Calculated properties

We ran r²SCAN ΔSCF on the nearest metal to an H on metal at an O vacancy holding one H (charge +1) in amorphous phase of In-Ga-Zn-O with 1:3:2 cation stoichiometry (remark: not checked against measurements; a learned potential made the glass; some sites include a lasting rearrangement of the glass) and found that its scatter (1σ) of the core-level Ga 2p binding-energy shift (over 18 sites where that is Ga) is 0.26 eV.
We ran HSE06 ΔSCF on r²SCAN geometries on the metal atom (of those within 4 Å) whose 1s level changes most at interstitial H (charge +1) in low-density amorphous InGaZnO4 (5.53 g/cm³) (remark: not checked against measurements; a learned potential made the glass; some sites include a lasting rearrangement of the glass) and found that its scatter (1σ) of the core-level Ga 2p binding-energy shift (over 12 sites where that is Ga) is 0.28 eV and its scatter (1σ) of the core-level In 3d binding-energy shift (over 12 sites where that is In) is 0.34 eV.